DFT results

With vdW-DF3-opt1, we obtain for Sn2GeSSe5 [Cm] (remark: doubtful) an electron effective mass of 0.30 electron masses.
With TPSS, we obtain for Cs2HfBr2Cl3I [Fmm2] (remark: doubtful) an electron effective mass of 1.58 electron masses.
Calculations on SrCaSi [F-43m] with PBEsol+D3(BJ) yield an electron effective mass of 0.47 electron masses.
With r2SCAN, we obtain for La2BiSn3O6Br3 [Cm] (remark: doubtful) an electron effective mass of 0.96 electron masses.